First-principles data

tetragonal HgBeTe2 (I-42d) / r2SCAN / shear modulus 25 GPa / E 64 GPa
LuFe2P2 (I4/mmm) / r2SCAN / shear modulus 131 GPa / E 316 GPa
CoRhGe$_2$ (P2$_1$/m, no. 11) / r2SCAN / shear modulus 82 GPa / E 209 GPa
La$_8$Bi$_7$IO$_{32}$ (P1, no. 1) / r2SCAN / shear modulus 43 GPa / E 115 GPa
Li$_{17}$Zn$_{15}$N$_{16}$ (Cmm2, no. 35) / r2SCAN / shear modulus 91 GPa / E 220 GPa
CaPt2Al2 (I4/mmm) / r2SCAN / shear modulus 39 GPa / E 104 GPa
CsTa18Nb4S4 (P4/mmm) / r2SCAN / shear modulus 39 GPa / E 104 GPa
GdZr$_7$O$_{15}$F (P1, no. 1) / r2SCAN / shear modulus 95 GPa / E 243 GPa
Ti$_4$Ni$_2$C$_3$ (P$\bar{3}$m1, no. 164) / r2SCAN / shear modulus 107 GPa / E 271 GPa
La$_2$Th$_2$UO$_{10}$ (R$\bar{3}$m, no. 166) / r2SCAN / shear modulus 76 GPa / E 199 GPa
W$_7$Ni$_8$Pd$_9$ (Pmmm, no. 47) / r2SCAN / shear modulus 101 GPa / E 267 GPa
YNb$_2$Pd$_9$ (I4/mmm, no. 139) / r2SCAN / shear modulus 74 GPa / E 196 GPa
Li$_2$O (P4$_2$/mnm, no. 136) / r2SCAN / shear modulus 31 GPa / E 80 GPa; vs measured: Li2O (Fm-3m): Young's modulus 140 GPa (ceramic)
Sr$_{11}$CaGdBi$_{11}$Cu$_{12}$S$_{36}$ (Pm, no. 6) / r2SCAN / shear modulus 28 GPa / E 71 GPa
Ca$_3$La$_2$Ni$_6$ (R$\bar{3}$m, no. 166) / r2SCAN+rVV10 / shear modulus 19 GPa / E 51 GPa
orthorhombic AuCa$_2$N (Cmcm) / r2SCAN+rVV10 / shear modulus 36 GPa / E 92 GPa
CaBe$_2$As$_2$ (P$\bar{3}$m1, no. 164) / r2SCAN+rVV10 / shear modulus 55 GPa / E 134 GPa
Sr$_2$Mn$_2$O$_4$Se (Pnma, no. 62) / r2SCAN / shear modulus 33 GPa / E 86 GPa
Ni$_3$Sb (Pm$\bar{3}$m, no. 221) / r2SCAN / shear modulus 67 GPa / E 180 GPa
MnAlReO7 (P-3) / r2SCAN+U+rVV10 / shear modulus 55 GPa / E 132 GPa
monoclinic fergusonite-type HoNbO$_4$ / r2SCAN / shear modulus 66 GPa / E 173 GPa
BaSe$_2$ (I4/mcm, no. 140) / r2SCAN+rVV10 / shear modulus 20 GPa / E 53 GPa
LiCuGa$_2$S$_4$ (I$\bar{4}$2m, no. 121) / r2SCAN / shear modulus 32 GPa / E 84 GPa
Pt4Sn4Te3S (R3) / r2SCAN+rVV10 / shear modulus 60 GPa / E 154 GPa
Li2TaNbO4 (Pm) / r2SCAN+rVV10 / shear modulus 94 GPa / E 233 GPa
HfNiP (Pnma, no. 62) / r2SCAN / shear modulus 97 GPa / E 250 GPa
Ni$_9$Be$_2$Ge$_4$ (I$\bar{4}$2m, no. 121) / r2SCAN / shear modulus 57 GPa / E 154 GPa
AgBiCuSbS4 (Pmn21) / r2SCAN+D4 / shear modulus 19 GPa / E 49 GPa
MgCoGa (P4/nmm, no. 129) / r2SCAN / shear modulus 50 GPa / E 123 GPa
CsMg$_4$P$_3$ (P4/mmm, no. 123) / r2SCAN / shear modulus 22 GPa / E 54 GPa
RbSrBi (P4/nmm, no. 129) / r2SCAN+rVV10 / shear modulus 7 GPa / E 19 GPa
LiVO(PO$_4$) (P$\bar{1}$, no. 2) / r2SCAN+U / shear modulus 52 GPa / E 132 GPa